Simulation summary

formula  symmetry  functional  result
Ca<sub>3</sub>Mn(SO<sub>4</sub>)<sub>2</sub>(OH)<sub>6</sub>·3H<sub>2</sub>O  P6<sub>3</sub>/mmc  r²SCAN+U  average QTAIM atomic volume of Ca 11.8 Å3; average QTAIM atomic volume of Mn 6.7 Å3; average QTAIM atomic volume of H 1.9 Å3; average QTAIM atomic volume of S 3.5 Å3; average QTAIM atomic volume of O 15.6 Å3
NaAgGaF6  P42nm  r²SCAN  net magnetization 0.00 μ_B/atom